Computed values

Ti₄CrMoNi₂ [#123] was studied in r2SCAN meta-GGA, where its compression modulus equals 172 GPa.
NaTaO2 [R3m] was studied in SevenNet-l3i5 (machine-learned potential), where its volume equals 11.2 A^3/atom.
Within DFT-LDA, BaZrAs₂ [#194] (remark: doubtful: it includes the strain energy of another functional's geometry) is found to have a formation energy from the elements of -1.21 eV per atom.
Ti2FeIr2CuGa2 [P-4m2] (-0.5% biaxial strain in the (001) plane) was studied in AM05, where its net spin moment equals 0.09 μ_B/atom.
BaCaRuGaO₆ [#216] was studied in MVS (remark: not the ground state), where its largest local spin magnetic moment μ_spin equals 2.045 Bohr magnetons.
Within DFT-LDA, Mg₄La₄BiAs₃O₂ [#38] (remark: doubtful: it includes the strain energy of another functional's geometry) is found to have a formation energy from the elements of -1.49 eV per atom.
Within BEEF-vdW, Mn2Ge [P63/mmc] (spins alternating (11-20) planes) is found to have a DOS within ~0.4 eV of EF of 0.905 states/eV per atom, a largest local spin magnetic moment μ_spin of 2.734 Bohr magnetons and an E − EFM (FM-initialized reference) of -0.66 meV per Mn atom.
Ga₃In₄As₄Sb₃ [#160] (at 2 GPa) was studied in DFT (PBEsol), where its volume equals 27.4 A^3/atom.